{"formula": "NaAg4As2", "sg": "R-3m", "xc": "SevenNet-0 (machine-learned potential)", "ΔEf [eV/atom]": -0.10}
{"formula": "Ta2MoWSi8", "sg": "No. 21", "xc": "MACE-MPA-0 (machine-learned potential)", "ΔEf [eV/atom]": -0.40}
{"formula": "ScB4N5", "sg": "No. 160", "xc": "LDA", "remark": "doubtful: it includes the strain energy of another functional's geometry", "ΔEf [eV/atom]": -1.25}
{"formula": "ZnMnTe2", "sg": "P-3m1", "xc": "WC", "remark": "not the ground state; doubtful: it includes the strain energy of another functional's geometry", "ΔEf [eV/atom]": -0.04}
{"formula": "In2AlSbAs2", "sg": "No. 156", "xc": "PET-OMAD-S (machine-learned potential)", "ΔEf [eV/atom]": -0.18}
{"formula": "Ga2TeSe", "sg": "No. 8", "xc": "optB88-vdW", "ΔEf [eV/atom]": -0.49}
{"formula": "TiAl", "sg": "No. 187", "xc": "SCAN", "remark": "doubtful: it includes the strain energy of another functional's geometry", "ΔEf [eV/atom]": -0.29, "expt.": "TiAl (P4/mmm): formation enthalpy = -75 kJ/mol"}
{"formula": "BaSnRu2O6", "sg": "No. 44", "xc": "SevenNet-0 (machine-learned potential)", "ΔEf [eV/atom]": -1.40}
{"formula": "W3Si", "sg": "No. 133", "xc": "MACE-MPA-0 (machine-learned potential)", "ΔEf [eV/atom]": -0.06}
{"formula": "ScGe2SbSe5", "sg": "No. 156", "xc": "r2SCAN", "remark": "doubtful: it includes the strain energy of another functional's geometry", "ΔEf [eV/atom]": -0.66}
{"formula": "AlAg", "sg": "P4/mmm", "xc": "PBE", "ΔEf [eV/atom]": -0.02}
{"formula": "CuGaI4", "sg": "No. 10", "xc": "r2SCAN+D3(BJ)", "remark": "doubtful: it includes the strain energy of another functional's geometry", "ΔEf [eV/atom]": -0.56}
{"formula": "Ga3Al2As2Sb3", "sg": "No. 160", "xc": "PBE", "ΔEf [eV/atom]": -0.25}
{"formula": "Sr2TiRuS6", "sg": "I4/m", "xc": "LDA", "remark": "doubtful: it includes the strain energy of another functional's geometry", "ΔEf [eV/atom]": -1.38}
{"formula": "TiReS2Se2", "sg": "No. 187", "xc": "PBE+D3(BJ)", "ΔEf [eV/atom]": -0.67}
{"formula": "Na5Pb2O6", "sg": "No. 162", "xc": "SevenNet-0 (machine-learned potential)", "ΔEf [eV/atom]": -1.18}
{"formula": "HfTaN2", "sg": "P-3m1", "xc": "MACE-MPA-0 (machine-learned potential)", "ΔEf [eV/atom]": -1.18}
{"formula": "Sn2ZrTiO6", "sg": "No. 25", "xc": "SevenNet-l3i5 (machine-learned potential)", "ΔEf [eV/atom]": -2.32}
{"formula": "ZrW2N3", "sg": "No. 139", "xc": "r2SCAN+SOC", "ΔEf [eV/atom]": -0.47}
{"formula": "SnGe4Si7", "sg": "Cm", "xc": "LDA", "remark": "doubtful: it includes the strain energy of another functional's geometry", "ΔEf [eV/atom]": 0.05}
{"formula": "Ag6SnBi", "sg": "No. 25", "xc": "PET-MAD-S 1.6 (machine-learned potential)", "ΔEf [eV/atom]": 0.06}
{"formula": "HfTaSe2Te2", "sg": "No. 8", "xc": "PET-OMat-S (machine-learned potential)", "remark": "doubtful: it includes the strain energy of another functional's geometry", "ΔEf [eV/atom]": -0.75}
{"formula": "Li2Mg4CoAu", "sg": "No. 166", "xc": "PBE", "remark": "doubtful: it includes the strain energy of another functional's geometry", "ΔEf [eV/atom]": -0.19}
{"formula": "TiWAlC", "sg": "No. 187", "case": "P-6m2 configuration, 0% heteroatomic pairs", "xc": "PBE", "remark": "doubtful: it includes the strain energy of another functional's geometry", "ΔEf [eV/atom]": -0.38}
{"formula": "GaAl5N6", "sg": "No. 156", "xc": "PW91", "remark": "doubtful: it includes the strain energy of another functional's geometry", "ΔEf [eV/atom]": -1.25}
{"formula": "CoZnTe2", "sg": "R-3m", "xc": "PBEsol", "ΔEf [eV/atom]": -0.06}
{"formula": "MgTiO3", "sg": "No. 99", "xc": "vdW-DF-C09", "ΔEf [eV/atom]": -3.02, "expt.": "MgTiO3 (geikelite, R-3): formation enthalpy = -3.2602 eV/atom (298.15 K)"}
{"formula": "Li2La2Cr3O10", "sg": "No. 71", "xc": "PBE+U", "ΔEf [eV/atom]": -2.64}
{"formula": "InAl2Sb3", "sg": "No. 119", "xc": "PBE", "remark": "doubtful: it includes the strain energy of another functional's geometry", "ΔEf [eV/atom]": -0.15}
{"formula": "Pb3Zr2HfO9", "sg": "Amm2", "xc": "PBE", "ΔEf [eV/atom]": -2.53}
{"formula": "BAlAsSb", "sg": "No. 6", "xc": "PBEsol", "ΔEf [eV/atom]": 0.19}
{"formula": "Ga4SeS3", "sg": "No. 164", "case": "P-3m1 configuration, 17% heteroatomic pairs", "xc": "rev-vdW-DF2", "remark": "doubtful: it includes the strain energy of another functional's geometry", "ΔEf [eV/atom]": -0.73}